rearranged configuration of a-Si3N4 with surface NH2 and NH after HF adsorption at 5.2 molecules/nm², 1.16 nm² surface cell by rev-vdW-DF2//r2SCAN+rVV10 (remark: a rebuilt layer, which a real surface needn't reach; one patch of a glass that a learned potential made) → E_vac(modified) − E_vac(unmodified), each relative to the potential deep in the slab 0.22 eV
a-HfO2 slab with 6.7 surface OH per nm², (tert-butyl)(dimethylamino)dimethylsilane adsorbed, 1.19 nm² supercell by optB88-vdW//r2SCAN+rVV10 (remark: not checked against measurements; one patch of a glass that a learned potential made) → non-dissociative adsorption energy (negative if bound) -1.27 eV